Ag4Li2InGa [Cmmm, no. 65], on the lattice of Ag4Zn2InGa by PBEsol → density of states within about 0.2 eV of the Fermi level 0.306 states/eV per atom
MoSi2C3 [Imm2, no. 44] by LDA → density of states within about 0.2 eV of the Fermi level 0.438 states/eV per atom
MoPd3 [P63/mmc, no. 194] by PBEsol+SOC → density of states within about 0.2 eV of the Fermi level 0.924 states/eV per atom
W2B [I4/mcm, no. 140], +3% uniaxial strain along [100] by SCAN+rVV10 → density of states within about 0.2 eV of the Fermi level 0.532 states/eV per atom, energy relative to the unstrained cell 13.44 meV/atom, uniaxial stress, positive in tension 11.60 GPa
Zr4CoPd [P4/mmm, no. 123] by TM → density of states within about 0.2 eV of the Fermi level 0.878 states/eV per atom, spin polarisation near the Fermi level 4.15 %, largest spin moment on one atom 1.207 μB
SrCuIn2Ge [I4mm, no. 107], on the lattice of SrAuIn2Ge by rev-vdW-DF2 → density of states within about 0.2 eV of the Fermi level 0.239 states/eV per atom
SrPdAg4 [P-6m2, no. 187], on the lattice of SrPdCu4 by PBEsol → density of states within about 0.2 eV of the Fermi level 0.228 states/eV per atom
YSc2Ni3 [P4/mmm, no. 123] by rev-vdW-DF2 → density of states within about 0.2 eV of the Fermi level 0.684 states/eV per atom
Cu2AlBiO6 [R3, no. 146] by rSCAN → density of states within about 0.2 eV of the Fermi level 0.547 states/eV per atom, spin polarisation near the Fermi level -97.53 %, largest spin moment on one atom 0.678 μB
CdZnPb2Bi4 [I-4, no. 82] by HSE06 → density of states within about 0.2 eV of the Fermi level 0.111 states/eV per atom
MgScPt [Cmcm, no. 63], -1.5% biaxial strain in the (001) plane by rev-vdW-DF2 → density of states within about 0.2 eV of the Fermi level 0.620 states/eV per atom, energy relative to the unstrained cell 4.700 meV/atom, mean in-plane stress, positive in tension -2.659 GPa
ZrTaSeTe3 [P3m1, no. 156] by r²SCAN+SOC → density of states within about 0.2 eV of the Fermi level 0.485 states/eV per atom
FeCo2PdN [P4/mmm, no. 123], +3.38% shear strain between [110] and [001] by optB86b-vdW → density of states within about 0.2 eV of the Fermi level 0.951 states/eV per atom, spin polarisation near the Fermi level -59.76 %, largest spin moment on one atom 2.642 μB, energy relative to the unstrained cell 3.160 meV/atom, shear stress 2.737 GPa
Ta3S2 [I4/mmm, no. 139], on the lattice of V3S2 by optB86b-vdW → density of states within about 0.2 eV of the Fermi level 0.500 states/eV per atom
NbIr3 [Pm-3m], +3% uniaxial strain along [110] by HSE06 → density of states within about 0.2 eV of the Fermi level 0.248 states/eV per atom, mean Fermi velocity 7.980 10⁵ m/s, energy relative to the unstrained cell 22.70 meV/atom, uniaxial stress, positive in tension 15.88 GPa
PdPt5Ag2 [Immm, no. 71], -0.8% uniaxial strain along [001] by LDA → density of states within about 0.2 eV of the Fermi level 0.989 states/eV per atom
IrO2 [P42/mnm, no. 136], -1.5% uniaxial strain along [001] by PBEsol → density of states within about 0.2 eV of the Fermi level 0.468 states/eV per atom, Drude plasma energy (mean over directions) 3.957 eV, Drude plasma energy (in the basal plane) 4.307 eV, Drude plasma energy (along c) 3.144 eV, resistivity times mean free path, ρλ (mean over directions) 11.85 10⁻¹⁶ Ω m², resistivity times mean free path, ρλ (in the basal plane) 10.44 10⁻¹⁶ Ω m²
CsCo2P2 [I4/mmm], +1.6% uniaxial strain along [001] by revTPSS → density of states within about 0.2 eV of the Fermi level 0.455 states/eV per atom
Al2Si [P4/nmm, no. 129], on the lattice of Mg2Si by HSE12s → density of states within about 0.2 eV of the Fermi level 0.414 states/eV per atom
VB3 [R-3m, no. 166] by HSE06 → density of states within about 0.2 eV of the Fermi level 0.168 states/eV per atom, shear modulus (Hill average) 186.7 GPa, Young's modulus (Hill average) 450.3 GPa, elastic constant C11 618.4 GPa, elastic constant C12 115.8 GPa, elastic constant C13 184.4 GPa
YLuHgO2 [I4mm, no. 107] by PBEsol → density of states within about 0.2 eV of the Fermi level 0.221 states/eV per atom, shear modulus (Hill average) 38.48 GPa, Young's modulus (Hill average) 100.2 GPa, elastic constant C11 155.9 GPa, elastic constant C12 78.16 GPa, elastic constant C13 51.35 GPa
LaHfAs2 [R-3m, no. 166] by optB88-vdW → density of states within about 0.2 eV of the Fermi level 0.424 states/eV per atom, mean Fermi velocity 5.707 10⁵ m/s
ZrAuCuIn [F-43m, no. 216] by rev-vdW-DF2 → density of states within about 0.2 eV of the Fermi level 0.366 states/eV per atom, mean Fermi velocity 6.389 10⁵ m/s
Hf2SnS3Te3 [P3m1] by rVV10+SOC → density of states within about 0.2 eV of the Fermi level 0.349 states/eV per atom
LaYSiSe [R3m, no. 160] by PBEsol → density of states within about 0.2 eV of the Fermi level 0.324 states/eV per atom, mean Fermi velocity 3.613 10⁵ m/s, shear modulus (Hill average) 35.01 GPa, Young's modulus (Hill average) 89.67 GPa, elastic constant C11 106.5 GPa, elastic constant C12 42.85 GPa
La5ScIn2N2 [I4/mmm, no. 139] by HISS → density of states within about 0.2 eV of the Fermi level 0.400 states/eV per atom
Hf2CN [Pmma, no. 51] by HSEsol → density of states within about 0.2 eV of the Fermi level 0.357 states/eV per atom
Hf2WN3 [Immm, no. 71] by HSE06 → density of states within about 0.2 eV of the Fermi level 0.240 states/eV per atom
ZrPd [P4/nmm, no. 129], on the lattice of TaPd by MS-B86bl → density of states within about 0.2 eV of the Fermi level 0.777 states/eV per atom
BaCdAl [I4/mmm, no. 139], on the lattice of BaMgAl by HSE06 → density of states within about 0.2 eV of the Fermi level 0.541 states/eV per atom
Pd2AuIn [P4/mmm, no. 123] by r²SCAN-L → density of states within about 0.2 eV of the Fermi level 0.175 states/eV per atom, mean Fermi velocity 5.867 10⁵ m/s
Ag8CuNi [Cmmm], +3% biaxial strain in the (001) plane by HSE06 (remark: doubtful) → density of states within about 0.2 eV of the Fermi level 0.229 states/eV per atom, energy relative to the unstrained cell 7.289 meV/atom